{"compound": "alpha-YAl3", "method": "DFT (r2SCAN)", "resistivity at 300 K (a) [μΩ cm]": 23, "resistivity at 300 K (c) [μΩ cm]": 9.2}
{"compound": "Ba3Te2O9", "space_group": "No. 194", "system": "at 300 K", "method": "DFT (r2SCAN)", "cubic forces at classical thermal displacements percent of harmonic": 14, "four phonon percent of heat carrying phonons scattering": 10, "tunnelling percent of conductivity": 13}
{"compound": "ordered Hg0.8Cd0.2S", "space_group": "No. 156", "system": "positive charge carriers (holes)", "method": "r2SCAN + spin-orbit coupling", "remark": "The undoped crystal's own electrons and holes change the coefficient by 10 μV/K or more up to 10¹⁹ per cm³ at 300 K, up to 10²⁰ at 600 K and up to 10²⁰ at 900 K, and the second set's often at heavier doping and lower temperature too. Those values, of which some even have their sign reversed, hang on the gap, and on giving electrons and holes the same relaxation time. r2SCAN usually makes a gap too narrow. HSE06 gives these bands a gap of 0.64 eV", "Seebeck coefficient at 300 K (doping 1e+18 per cm³) [μV/K]": -78, "Seebeck coefficient at 300 K (doping 1e+19 per cm³) [μV/K]": 227, "Seebeck coefficient at 300 K (doping 1e+20 per cm³) [μV/K]": 133, "Seebeck coefficient at 300 K (doping 1e+21 per cm³) [μV/K]": 49}
{"compound": "WTe3O12", "space_group": "P2", "method": "DFT (r2SCAN)", "remark": "signs depend on the cell's orientation", "piezoelectric stress coefficient (e34) [C/m²]": -0.11, "piezoelectric stress coefficient (e36) [C/m²]": 0.07}